r²SCAN run on amorphous In-Ga-O with In:Ga = 1:2, O atom (bonded to 1 In and 2 Ga; 3.18 Å from the defect) at interstitial H (charge -1; as H on metal; nearest metals In at 1.8 Å, Ga at 1.9 Å, Ga at 2.6 Å, In at 2.7 Å and Ga at 3.2 Å) (remark: such values missed their lab check; a learned potential made the glass; usually not the lowest form at this charge) finished: electric quadrupole coupling constant C_Q of the O-17 nucleus = 4.78 MHz, EFG asymmetry parameter η = 0.40
LAK on r2SCAN geometries run on amorphous In-Ga-O with In:Ga = 1:5, O atom (bonded to 3 Ga; 2.68 Å from the defect) at an O vacancy holding one H (charge +1; as H on metal; the missing O was bonded to 1 In and 2 Ga; nearest metals Ga at 1.6 Å, In at 2.3 Å, Ga at 2.7 Å, Ga at 2.9 Å and Ga at 3.2 Å) (remark: such values missed their lab check; a learned potential made the glass; includes a lasting rearrangement of the glass) finished: electric quadrupole coupling constant C_Q of the O-17 nucleus = 3.81 MHz
r²SCAN run on amorphous In-Ga-Zn oxide (In:Ga:Zn = 3:1:2), O atom (bonded to 2 In, 1 Ga and 1 Zn; 2.71 Å from the defect) at interstitial H (charge +1; as a hydroxyl; nearest metals Zn at 2.4 Å, In at 2.5 Å, Zn at 2.7 Å, In at 2.8 Å and Ga at 2.8 Å) (remark: such values missed their lab check; a learned potential made the glass) finished: electric quadrupole coupling constant C_Q of the O-17 nucleus = 3.20 MHz, EFG asymmetry parameter η = 0.55
LAK on r2SCAN geometries run on amorphous In-Zn oxide (In:Zn = 1:1), O atom (bonded to 3 In and 1 Zn; 3.47 Å from the defect) at an O vacancy (charge 0; the missing O was bonded to 3 In and 1 Zn; nearest metals Zn at 1.6 Å, In at 2.0 Å, In at 2.0 Å, In at 2.9 Å and In at 3.1 Å) (remark: such values missed their lab check; a learned potential made the glass) finished: electric quadrupole coupling constant C_Q of the O-17 nucleus = -2.31 MHz
r²SCAN run on amorphous Ga-Zn-O with Ga:Zn = 1:2, O atom (bonded to 2 Ga and 1 Zn; 2.56 Å from the defect) at interstitial H (charge -1; as H on metal; nearest metals Zn at 1.6 Å, Ga at 2.9 Å, Zn at 3.0 Å, Zn at 3.2 Å and Ga at 3.4 Å) (remark: such values missed their lab check; a learned potential made the glass; usually not the lowest form at this charge) finished: electric quadrupole coupling constant C_Q of the O-17 nucleus = 5.59 MHz, EFG asymmetry parameter η = 0.59
HSE06 on r2SCAN geometries run on amorphous mixed oxide of indium, gallium and zinc in the atomic proportions 1:4:1, O atom (bonded to 1 In, 1 Ga and 1 Zn; 2.01 Å from the defect) at interstitial H (charge -1; as a hydroxyl; nearest metals Ga at 2.5 Å, In at 2.7 Å, In at 2.8 Å, In at 3.2 Å and Ga at 3.2 Å) (remark: such values missed their lab check; a learned potential made the glass; metals trap two of the electrons, and in HSE06 such forms are almost never as stable as charge +1) finished: electric quadrupole coupling constant C_Q of the O-17 nucleus = 4.74 MHz
r²SCAN run on amorphous mixed oxide of indium, gallium and zinc in the atomic proportions 2:1:3, O atom (bonded to 2 In and 1 Ga; 2.81 Å from the defect) at an O vacancy holding one H (charge +1; as H on metal; the missing O was bonded to 2 In and 2 Zn; nearest metals Zn at 2.0 Å, In at 2.3 Å, In at 2.3 Å, Zn at 3.0 Å and Zn at 3.1 Å) (remark: such values missed their lab check; a learned potential made the glass) finished: electric quadrupole coupling constant C_Q of the O-17 nucleus = 3.79 MHz, EFG asymmetry parameter η = 0.24
r²SCAN run on amorphous mixed oxide of indium, gallium and zinc in the atomic proportions 1:1:4, O atom (bonded to 1 In, 1 Ga and 2 Zn; to 1 In, 1 Ga and 1 Zn without the defect; 2.76 Å from the defect) at an O vacancy holding two H (charge 0; as two H on metals; the missing O was bonded to 1 In, 1 Ga and 2 Zn; nearest metals Ga at 1.8 Å, Zn at 2.1 Å, In at 2.4 Å, Zn at 2.6 Å and Ga at 3.3 Å) (remark: such values missed their lab check; a learned potential made the glass; the sign means little, as η is near 1) finished: electric quadrupole coupling constant C_Q of the O-17 nucleus = -3.59 MHz, EFG asymmetry parameter η = 0.93
LAK on r2SCAN geometries run on amorphous Ga-Zn-O with Ga:Zn = 1:5, O atom (bonded to 4 Zn; 2.87 Å from the defect) at an O vacancy (charge 0; the missing O was bonded to 4 Zn; nearest metals Zn at 1.6 Å, Zn at 1.7 Å, Zn at 1.7 Å, Zn at 2.0 Å and Zn at 3.1 Å) (remark: such values missed their lab check; a learned potential made the glass) finished: electric quadrupole coupling constant C_Q of the O-17 nucleus = 2.52 MHz
r²SCAN run on amorphous mixed oxide of indium, gallium and zinc in the atomic proportions 2:1:2, O atom (bonded to 2 In and 2 Zn; 3.54 Å from the defect) at an O vacancy with one H 2.2 Å away (charge -1; as H on metal; the missing O was bonded to 3 In and 1 Ga; the metals nearest to the vacant site are Ga at 1.6 Å, In at 2.2 Å, In at 2.5 Å, In at 2.5 Å and Ga at 3.4 Å) (remark: such values missed their lab check; a learned potential made the glass; it may ionize in a larger cell; metals trap two of the electrons, and in HSE06 such forms are almost never as stable as charge +1; the sign means little, as η is near 1) finished: electric quadrupole coupling constant C_Q of the O-17 nucleus = 2.29 MHz, EFG asymmetry parameter η = 0.96
LAK on r2SCAN geometries run on amorphous In-Ga-O with In:Ga = 2:1, O atom (bonded to 2 In and 2 Ga at 1.95 to 2.37 Å), quenched, defect-free, sample ID 4 (remark: such values missed their lab check; a learned potential made the glass) finished: electric quadrupole coupling constant C_Q of the O-17 nucleus = -2.13 MHz
LAK on r2SCAN geometries run on amorphous mixed oxide of indium, gallium and zinc in the atomic proportions 1:2:1, O atom (bonded to 2 Ga and 1 Zn at 1.88 to 2.03 Å), quenched, defect-free, sample ID 5 (remark: such values missed their lab check; a learned potential made the glass) finished: electric quadrupole coupling constant C_Q of the O-17 nucleus = 3.70 MHz
r²SCAN run on amorphous In-Zn-O with In:Zn = 5:1, O atom (bonded to 2 In and 2 Zn; 3.75 Å from the defect) at an O vacancy holding one H (charge +1; as H on metal; the missing O was bonded to 3 In and 1 Zn; nearest metals In at 1.8 Å, In at 2.0 Å, Zn at 2.2 Å, In at 2.4 Å and In at 3.4 Å) (remark: such values missed their lab check; a learned potential made the glass; includes a lasting rearrangement of the glass) finished: electric quadrupole coupling constant C_Q of the O-17 nucleus = 1.98 MHz, EFG asymmetry parameter η = 0.74
r²SCAN run on amorphous mixed oxide of indium, gallium and zinc in the atomic proportions 1:3:2, O atom (bonded to 1 In and 3 Zn; 3.84 Å from the defect) at interstitial H (charge -1; as a hydroxyl; nearest metals Ga at 2.3 Å, Zn at 2.5 Å, Zn at 3.0 Å, In at 3.2 Å and Zn at 3.4 Å) (remark: such values missed their lab check; a learned potential made the glass; metals trap two of the electrons, and in HSE06 such forms are almost never as stable as charge +1) finished: electric quadrupole coupling constant C_Q of the O-17 nucleus = -2.04 MHz, EFG asymmetry parameter η = 0.31
r²SCAN run on amorphous Ga-Zn-O with Ga:Zn = 5:1, O atom (bonded to 2 Ga and 1 Zn; 2.94 Å from the defect) at an O vacancy holding one H (charge +1; as H on metal; the missing O was bonded to 3 Ga; nearest metals Ga at 1.8 Å, Ga at 2.1 Å, Ga at 2.9 Å, Ga at 3.1 Å and Ga at 3.7 Å) (remark: such values missed their lab check; a learned potential made the glass; includes a lasting rearrangement of the glass) finished: electric quadrupole coupling constant C_Q of the O-17 nucleus = 5.64 MHz, EFG asymmetry parameter η = 0.17
LAK on r2SCAN geometries run on amorphous In-Zn-O with In:Zn = 1:5, O atom (bonded to 1 In and 2 Zn; 3.71 Å from the defect) at an O vacancy holding one H (charge +1; as H on metal; the missing O was bonded to 4 Zn; nearest metals Zn at 1.9 Å, Zn at 1.9 Å, Zn at 2.1 Å, Zn at 2.6 Å and Zn at 3.2 Å) (remark: such values missed their lab check; a learned potential made the glass) finished: electric quadrupole coupling constant C_Q of the O-17 nucleus = -3.40 MHz
HSE06 on r2SCAN geometries run on amorphous mixed oxide of indium, gallium and zinc in the atomic proportions 10:1:1, O atom (bonded to 4 In; 3.95 Å from the defect) at interstitial H (charge -1; as H on metal; nearest metals In at 1.8 Å, Zn at 2.7 Å, In at 2.9 Å, In at 3.3 Å and Ga at 3.3 Å) (remark: such values missed their lab check; a learned potential made the glass; the structure isn't a minimum in HSE06; usually not the lowest form at this charge) finished: electric quadrupole coupling constant C_Q of the O-17 nucleus = -1.38 MHz
r²SCAN run on amorphous Ga-Zn-O with Ga:Zn = 1:1, O atom (bonded to 2 Ga and 1 Zn; 2.33 Å from the defect) at interstitial H (charge -1; as a hydroxyl; nearest metals Ga at 2.4 Å, Ga at 2.6 Å, Zn at 2.7 Å, Ga at 2.8 Å and Ga at 2.8 Å) (remark: such values missed their lab check; a learned potential made the glass; metals trap two of the electrons) finished: electric quadrupole coupling constant C_Q of the O-17 nucleus = 4.34 MHz, EFG asymmetry parameter η = 0.43
LAK on r2SCAN geometries run on amorphous mixed oxide of indium, gallium and zinc in the atomic proportions 1:3:6, O atom (bonded to 2 Ga and 1 Zn; 3.78 Å from the defect) at interstitial H (charge +1; as a hydroxyl; nearest metals Ga at 2.4 Å, Ga at 2.5 Å, Zn at 2.8 Å, In at 3.4 Å and Zn at 3.5 Å) (remark: such values missed their lab check; a learned potential made the glass) finished: electric quadrupole coupling constant C_Q of the O-17 nucleus = 5.09 MHz
LAK on r2SCAN geometries run on amorphous mixed oxide of indium, gallium and zinc in the atomic proportions 2:3:1, O atom (bonded to 3 Ga; 2.36 Å from the defect) at interstitial H (charge -1; as H on metal; nearest metals Ga at 1.7 Å, In at 1.9 Å, Ga at 2.8 Å, Ga at 3.0 Å and Ga at 3.0 Å) (remark: such values missed their lab check; a learned potential made the glass; usually not the lowest form at this charge) finished: electric quadrupole coupling constant C_Q of the O-17 nucleus = 4.92 MHz
r²SCAN run on amorphous In-Zn-O with In:Zn = 1:2, O atom (bonded to 1 In and 3 Zn; 3.43 Å from the defect) at an O vacancy with one H 2.4 Å away (charge -1; as H on metal; the missing O was bonded to 2 In and 2 Zn; the metals nearest to the vacant site are In at 1.8 Å, Zn at 2.2 Å, In at 2.4 Å, Zn at 2.4 Å and Zn at 3.5 Å) (remark: such values missed their lab check; a learned potential made the glass; it may ionize in a larger cell; metals trap two of the electrons, and in HSE06 such forms are almost never as stable as charge +1) finished: electric quadrupole coupling constant C_Q of the O-17 nucleus = 1.88 MHz, EFG asymmetry parameter η = 0.75
LAK on r2SCAN geometries run on amorphous mixed oxide of indium, gallium and zinc in the atomic proportions 3:2:1, O atom (bonded to 1 In, 1 Ga and 1 Zn at 1.95 to 2.15 Å), quenched, defect-free, sample ID 4 (remark: such values missed their lab check; a learned potential made the glass) finished: electric quadrupole coupling constant C_Q of the O-17 nucleus = 3.27 MHz
HSE06 on r2SCAN geometries run on amorphous In-Ga oxide (In:Ga = 3:1), O atom (bonded to 4 In; 3.66 Å from the defect) at an O vacancy holding two H (charge +2; as one H on metal and a hydroxyl; the missing O was bonded to 4 In; nearest metals In at 2.2 Å, In at 2.2 Å, In at 2.2 Å, In at 2.7 Å and In at 3.8 Å) (remark: such values missed their lab check; a learned potential made the glass; the sign means little, as η is near 1) finished: electric quadrupole coupling constant C_Q of the O-17 nucleus = 1.72 MHz
r²SCAN run on amorphous In-Zn-O with In:Zn = 2:1, O atom (of a hydroxyl; neighbours Zn at 2.13 Å (which has 5 O), In at 2.17 Å (6 O), In at 2.27 Å (6 O); H at 0.978 Å; 0.98 Å from the defect) at interstitial H (charge +1; as a hydroxyl; nearest metals Zn at 2.4 Å, In at 2.5 Å, Zn at 2.5 Å, In at 2.9 Å and Zn at 3.1 Å) (remark: such values missed their lab check; a learned potential made the glass) finished: electric quadrupole coupling constant C_Q of the O-17 nucleus = -5.52 MHz, EFG asymmetry parameter η = 0.72